Computed values

Calculations on Ge1 N1 O2 [P2/m] with r2SCAN + spin-orbit coupling yield a valence spin splitting of 0.00 meV, a valence spin splitting coefficient α of 0.00 eV Å, a conduction spin splitting of 0.00 meV and a conduction spin splitting coefficient α of 0.00 eV Å.
Calculations on Ca5 Sn1 Te6 [C2/m] with r2SCAN + spin-orbit coupling yield a valence spin splitting of 0.00 meV, a valence spin splitting coefficient α of 0.00 eV Å, a conduction spin splitting of 0.00 meV and a conduction spin splitting coefficient α of 0.00 eV Å.
With r2SCAN + spin-orbit coupling, we obtain for C17H14O3 [Cmc21] a valence spin splitting of 0.00 meV and a conduction spin splitting of 0.00 meV.
With r2SCAN + spin-orbit coupling, we obtain for fersmite (CaNb2O6) a valence spin splitting of 0.00 meV, a valence spin splitting coefficient α of 0.00 eV Å, a conduction spin splitting of 0.00 meV and a conduction spin splitting coefficient α of 0.00 eV Å.
Calculations on MgHgSe2 [Pmn21] with r2SCAN + spin-orbit coupling yield a valence spin splitting of 0.00 meV, a valence spin splitting coefficient α of 0.32 eV Å, a conduction spin splitting of 0.00 meV and a conduction spin splitting coefficient α of 0.17 eV Å.
With r2SCAN + spin-orbit coupling, we obtain for ordered Cs0.5Li0.5AgCl2 [I-42m] a valence spin splitting of 0.00 meV and a conduction spin splitting of 0.00 meV.
Calculations on S3 Sn2 Tl2 [C2/c] with r2SCAN + spin-orbit coupling yield a valence spin splitting of 0.00 meV, a valence spin splitting coefficient α of 0.00 eV Å, a conduction spin splitting of 0.00 meV and a conduction spin splitting coefficient α of 0.00 eV Å.
Calculations on C6H9NO4 [P212121] with r2SCAN + spin-orbit coupling yield a valence spin splitting of 0.00 meV and a conduction spin splitting of 0.00 meV.
With r2SCAN + spin-orbit coupling, we obtain for Ba1 Ge1 O6 Po1 [P-6c2] a valence spin splitting of 1 meV and a conduction spin splitting of 0.00 meV.
With r2SCAN + spin-orbit coupling, we obtain for Cs2(NO2)(NO3) [Ima2] a valence spin splitting of 6 meV and a conduction spin splitting of 0.00 meV.
With r2SCAN + spin-orbit coupling, we obtain for C24H26N8 [P-1] a valence spin splitting of 0.00 meV, a valence spin splitting coefficient α of 0.00 eV Å, a conduction spin splitting of 0.00 meV and a conduction spin splitting coefficient α of 0.00 eV Å.
Calculations on Br4 Cs6 O1 [R-3c] with r2SCAN + spin-orbit coupling yield a valence spin splitting of 0.00 meV, a valence spin splitting coefficient α of 0.00 eV Å, a conduction spin splitting of 0.00 meV and a conduction spin splitting coefficient α of 0.00 eV Å.
Calculations on K1 O2 Tl1 [R-3m] with r2SCAN + spin-orbit coupling yield a valence spin splitting of 0.00 meV, a valence spin splitting coefficient α of 0.00 eV Å, a conduction spin splitting of 0.00 meV and a conduction spin splitting coefficient α of 0.00 eV Å.
Calculations on As1 Ge1 Na1 Se3 [P21/m] with r2SCAN + spin-orbit coupling yield a valence spin splitting of 0.00 meV, a valence spin splitting coefficient α of 0.00 eV Å, a conduction spin splitting of 0.00 meV and a conduction spin splitting coefficient α of 0.00 eV Å.
Calculations on RbAc(HF2)2F2 [C2/c] with r2SCAN + spin-orbit coupling yield a valence spin splitting of 0.00 meV, a valence spin splitting coefficient α of 0.00 eV Å, a conduction spin splitting of 0.00 meV and a conduction spin splitting coefficient α of 0.00 eV Å.
With r2SCAN + spin-orbit coupling, we obtain for Ca(BH4)2 [P42/m] a valence spin splitting of 0.00 meV, a valence spin splitting coefficient α of 0.00 eV Å, a conduction spin splitting of 0.00 meV and a conduction spin splitting coefficient α of 0.00 eV Å.
Calculations on Ca1 Cs2 O7 Ta2 [I4/mmm] with r2SCAN + spin-orbit coupling yield a valence spin splitting of 0.00 meV, a valence spin splitting coefficient α of 0.00 eV Å, a conduction spin splitting of 0.00 meV and a conduction spin splitting coefficient α of 0.00 eV Å.
With r2SCAN + spin-orbit coupling, we obtain for Ca2 Cu1 N1 Se1 [P4/mmm] a valence spin splitting of 0.00 meV, a valence spin splitting coefficient α of 0.00 eV Å, a conduction spin splitting of 0.00 meV and a conduction spin splitting coefficient α of 0.00 eV Å.
With r2SCAN + spin-orbit coupling, we obtain for Au1 Co1 S2 [P2/c] a valence spin splitting of 0.00 meV, a valence spin splitting coefficient α of 0.00 eV Å, a conduction spin splitting of 0.00 meV and a conduction spin splitting coefficient α of 0.00 eV Å.
With r2SCAN + spin-orbit coupling, we obtain for Cl6 Li2 Na1 Sb1 [R3] a valence spin splitting of 12 meV, a conduction spin splitting of 12 meV and a conduction spin splitting coefficient α of 0.20 eV Å.
Calculations on SiOF2 [Pnna] with r2SCAN + spin-orbit coupling yield a valence spin splitting of 0.00 meV, a valence spin splitting coefficient α of 0.00 eV Å, a conduction spin splitting of 0.00 meV and a conduction spin splitting coefficient α of 0.00 eV Å.
Calculations on C8H9NO6 [Pc] with r2SCAN + spin-orbit coupling yield a valence spin splitting of 0.00 meV and a conduction spin splitting of 0.00 meV.
With r2SCAN + spin-orbit coupling, we obtain for Cl6 Na1 Rb2 Y1 [P21/c] a valence spin splitting of 0.00 meV, a valence spin splitting coefficient α of 0.00 eV Å, a conduction spin splitting of 0.00 meV and a conduction spin splitting coefficient α of 0.00 eV Å.
With r2SCAN + spin-orbit coupling, we obtain for BaSrP2O7 [Pnma] a valence spin splitting of 0.00 meV, a valence spin splitting coefficient α of 0.00 eV Å, a conduction spin splitting of 0.00 meV and a conduction spin splitting coefficient α of 0.00 eV Å.